First-principles data

## ScZrGa (I4mm, no. 107)
DFT (PBEsol) results
elastic Debye temperature: 343.9 K

## InFeF₆ (P1̄, no. 2)
PBEsol0 results
elastic Debye temperature: 341.4 K

## TlHHfF₆ (P1, no. 1)
DFT (PBEsol) results
elastic Debye temperature: 104.6 K

## LaZnGa2 (R-3m)
HSE06 hybrid DFT results
elastic Debye temperature: 309.4 K

## InB4P4Sb (Imm2)
PET-OMAD-S (machine-learned potential) results
elastic Debye temperature: 523.4 K

## LaYGa₂ (P4/mmm, no. 123)
HISS results
elastic Debye temperature: 281.1 K

## Ag₂GaAlS₄ (I4̄, no. 82)
r2SCAN meta-GGA results
elastic Debye temperature: 265.2 K

## MgZr₂O₅ (Cmcm, no. 63)
rigid-ion Morse (force field) results
elastic Debye temperature: 554.4 K

## Ga3AlAsSb3 (P3m1)
DFT-LDA results
elastic Debye temperature: 281.0 K

## Cd₂HgSe₂S (Cm, no. 8)
DFT (PBEsol) results
elastic Debye temperature: 173.1 K

## Mg₂BiSbO₆ (R3̄, no. 148)
PBEsol+U+D3(BJ) results
elastic Debye temperature: 503.9 K

## Ba₂SrSc (P4mm, no. 99)
optB88-vdW results
elastic Debye temperature: 143.7 K

## K₂CuAuO₄ (Amm2, no. 38)
DFT (PBEsol) results
elastic Debye temperature: 236.8 K

## HfV₂TaC₄ (Pmm2, no. 25)
DFT (PBEsol) results
elastic Debye temperature: 669.4 K

## CsKMg₂As₂ (P4mm, no. 99)
DFT (PBEsol) results
elastic Debye temperature: 220.6 K

## MgY2Zn (P4/mmm)
vdW-DF2 results
elastic Debye temperature: 251.0 K

## CsKNa2Te2 (P-3m1)
DFT (PBEsol) results
elastic Debye temperature: 171.0 K

## RbK₂TeF (P4/mmm, no. 123)
DFT (PBEsol) results
elastic Debye temperature: 214.6 K

## Ni2AuPb (P4/mmm)
DFT (PBEsol) results
elastic Debye temperature: 228.4 K

## Ti₂RuSi₂ (Immm, no. 71)
HSE06 hybrid DFT results
elastic Debye temperature: 570.0 K

## Ti3Ir2CuGa2Al (Amm2)
DFT (PBEsol) results
elastic Debye temperature: 421.3 K

## BeCdSi₂As₄ (I4̄, no. 82)
DFT (PBEsol) results
elastic Debye temperature: 360.9 K

## Al₃N₂P (I4̄m2, no. 119)
N12 results
elastic Debye temperature: 694.6 K

## Mn₃MoCo₄ (I4/mmm, no. 139)
MACE-MPA-0 (machine-learned potential) results
elastic Debye temperature: 437.5 K

## Y₂S₂Se (Immm, no. 71)
DFT (PBEsol) results
elastic Debye temperature: 284.4 K

## VMo (P4/nmm), 2 + 2 superlattice
DFT (PBEsol) results
elastic Debye temperature: 441.3 K

## RbIrS₂ (R3m, no. 160)
DFT (PBEsol) results
elastic Debye temperature: 295.5 K

## Rb2As2Cl3F5 (P1)
r2SCAN meta-GGA results
elastic Debye temperature: 101.8 K

## Ba₂CuS₃ (Immm, no. 71)
HSE06 hybrid DFT results
elastic Debye temperature: 269.5 K

## Sr2MgS3 (P-3m1)
DFT (PBEsol) results
elastic Debye temperature: 358.8 K

## Hf3Zr (P-6m2)
HSE06 hybrid DFT results
elastic Debye temperature: 280.0 K

## ZnSiN2 (R3m)
optB88-vdW results
elastic Debye temperature: 646.2 K